PbB2SiO6 (R-3) (at the lattice parameters of PbB2GeO6) was studied in GGA-PBEsol, where its mean distance to the nearest neighbour equals 1.560 Å and its mean distance from the Si site to its 6 nearest neighbours equals 1.816 Å.
HfZr2TiN4 (Imm2) ((001) plane strained biaxially by +1.5%, remaining dimensions unchanged) was studied in GGA-PBE, where its mean distance to the nearest neighbour equals 2.245 Å, its shortest distance from Ti to its first shell of neighbours equals 2.234 Å and its longest distance from Ti to its first shell of neighbours equals 2.251 Å.
Within GGA-PBE, Hg6SSe4Te (P3m1) (at the lattice parameters of Cd6SSe4Te) is found to have a mean distance to the nearest neighbour of 2.670 Å and a mean distance from the Hg site to its 4 nearest neighbours of 2.697 Å.
tetragonal CsAuCl3 perovskite (+2.4% [001] uniaxial strain, lateral dimensions fixed) was studied in GGA-PBEsol, where its mean distance to the nearest neighbour equals 2.593 Å, its shortest distance from Au to its first shell of neighbours equals 2.300 Å and its longest distance from Au to its first shell of neighbours equals 2.330 Å.
Within LDA, Y3InN4 (Pm-3m) (at the lattice parameters of Sc3InN4) is found to have a mean distance to the nearest neighbour of 2.240 Å and a mean distance from the Y site to its 6 nearest neighbours of 2.240 Å.
Si2GeO6 (C222) ((001) plane strained biaxially by -2.4%, remaining dimensions unchanged) was studied in GGA-PBEsol, where its mean distance to the nearest neighbour equals 1.615 Å, its shortest distance from Ge to its first shell of neighbours equals 1.716 Å and its longest distance from Ge to its first shell of neighbours equals 1.716 Å.
Within PBE+D3(BJ), BiTaC2 (P3m1) (on the lattice of BiVC2) is found to have a mean distance to the nearest neighbour of 2.117 Å and a mean distance from the Ta site to its first shell of neighbours of 2.066 Å.
Within LDA, Li2SnMoO6 (R-3) ((0001) plane strained biaxially by -4.5%, remaining dimensions unchanged) is found to have a mean distance to the nearest neighbour of 1.844 Å, a shortest distance from O to its first shell of neighbours of 1.820 Å and a longest distance from O to its first shell of neighbours of 2.004 Å.